Computed values

## CsLaNb2O7 (P4/mmm)
r2SCAN+rVV10 results
net magnetization: 0.0 μ_B/atom